DFT results

monoclinic ordered IrGe₀.₂₅Si₀.₇₅ (Pm, #6) by r²SCAN => density of states at the Fermi level with spin-orbit coupling 0.46 per eV per atom
monoclinic CuVTe₂ (P2₁/m, #11) by r²SCAN => density of states at the Fermi level with spin-orbit coupling 0.19 per eV per atom
cubic HfPdCu₄ (F4̄3m, #216) by r²SCAN => density of states at the Fermi level with spin-orbit coupling 0.36 per eV per atom
hexagonal La₃NiGa₃Sn₂ (P6̄2m, #189) by r²SCAN => density of states at the Fermi level with spin-orbit coupling 0.58 per eV per atom